TiO₂ in the rutile structure with Sc on 2 of the Ti sites and 1 O site left vacant in 8 formula units (lowest arrangement found, (001) film at +2% biaxial strain, space group Imm2, the ideal rutile cell's axes a ≤ b) was studied in r2SCAN+rVV10 (remark: not checked against measurements), where its lattice constant a equals 4.733 Å, its lattice constant b equals 4.733 Å, its lattice constant c equals 3.018 Å, its volume per formula unit equals 33.74 Å³ and its largest deviation of a cell angle from 90° equals 3.5 degrees.

Within r2SCAN+rVV10, the 180° domain wall on (10-10) in wurtzite Al0.833Ga0.167N (the zigzag inversion boundary IDB*, one random arrangement of 216 sites) is found to have a lattice constant a (of a single domain) of 3.115 Å and a lattice constant c (of a single domain) of 5.013 Å.